Li3AgH4Se2S2 (space group No. 3), superlattice with a 2 + 2 repeat by HSE06 → mean nearest-neighbour distance of Se 1.467 Å, mean nearest-neighbour distance of S 1.343 Å